Simulation summary

- orthorhombic SnGe (space group Fmmm, No. 69), +4.5% biaxial strain parallel to (001), zero out-of-plane strain: GGA-PBE mean distance to the nearest neighbour 2.813 Å, shortest distance from Sn to its first shell of neighbours 2.919 Å, longest distance from Sn to its first shell of neighbours 3.413 Å
- W3MoGe2Si6 (space group C2/m), -3% biaxial strain in the (100) plane, other dimensions held: r²SCAN mean distance to the nearest neighbour 2.552 Å, shortest distance from Si to its first shell of neighbours 2.535 Å, longest distance from Si to its first shell of neighbours 2.639 Å
- SrRuO3 (space group I4/mcm), +2% biaxial strain in the (001) plane, other dimensions held: GGA-PBE mean distance to the nearest neighbour 2.137 Å, shortest distance from Ru to its first shell of neighbours 2.008 Å, longest distance from Ru to its first shell of neighbours 2.032 Å
- InGaSnO5 (space group P2/m), -4.5% biaxial strain in the (001) plane, other dimensions held: GGA-PBE mean distance to the nearest neighbour 1.926 Å, shortest distance from Sn to its first shell of neighbours 1.968 Å, longest distance from Sn to its first shell of neighbours 2.108 Å